{"compound": "cubic intermetallic LiScPdSn", "space_group": "F4̄3m", "system": "neutral Sc vacancy (VSc), 32-atom supercell, elemental reference states", "method": "TM", "remark": "doubtful: it includes the strain energy of another functional's geometry", "ΔE_f [eV]": 1.77}
{"compound": "kyanite (Al₂SiO₅)", "system": "Ru substituting for Si (RuSi) (site 1 of 2), 1 in every 4 substituted", "method": "DFT-PBEsol", "substitution energy E_sub [eV]": 8.56}
{"compound": "ErCu2Si2", "space_group": "I4/mmm", "system": "(100) surface, 7.8 Å film", "method": "DFT-PBEsol", "work function Φ [eV]": 4.10}
{"compound": "orthorhombic silver bismuth selenide Ag₃BiSe₄", "space_group": "Pmn2₁", "system": "As substituting for Se (AsSe) (site 1 of 3), 1 in every 16 substituted", "method": "DFT-PBEsol", "substitution energy E_sub [eV]": 0.76}
{"compound": "trigonal titanium molybdenum nitride TiMoN₂(101̄0) slab", "space_group": "P3̄m1", "system": "4.9 Å thick film", "method": "DFT-r2SCAN", "density of states N(E) averaged over approximately E_F ± 0.2 eV [states/eV per atom]": 0.500}
{"compound": "monoclinic Ga₆Se₅S", "space_group": "Cm", "method": "HSE06+D3(BJ)", "remark": "doubtful: it includes the strain energy of another functional's geometry", "E_f [eV/atom]": -0.69}
{"compound": "intermetallic CrIrNi", "system": "(010) surface slab, thickness t ≈ 8 Å (ordered-cell indices), Mn substitution at the outermost Cr sites", "method": "DFT (LDA)", "remark": "doubtful", "magnetization M [μ_B/atom]": 0.28}
{"compound": "RbH4VO2F4", "space_group": "C2/c", "method": "sX-LDA", "computed energy gap between occupied and unoccupied states [eV]": 5.047, "maximum atom-resolved spin moment [Bohr magnetons]": 1.937}
{"compound": "monoclinic Zr₂Ta₄C₅Si", "space_group": "Pm", "method": "optB86b-vdW", "density of states N(E) averaged over approximately E_F ± 0.4 eV [states/eV per atom]": 0.314}
{"compound": "orthorhombic intermetallic NiTi(100) slab", "space_group": "Pnma", "system": "10.2 Å thick film", "method": "r2SCAN+rVV10", "work function Φ [eV]": 3.30}
{"compound": "cubic rubidium niobium chloride Rb₂NbCl₆", "space_group": "Fm3̄m", "system": "neutral native Nb interstitial (Nbᵢ), 36-atom supercell, elemental reference states", "method": "DFT-PBEsol", "ΔE_f [eV]": 2.44}
{"compound": "trigonal NiTeS", "space_group": "P3m1", "method": "DFT (LDA)", "remark": "doubtful: it includes the strain energy of another functional's geometry", "E_f [eV/atom]": -0.32}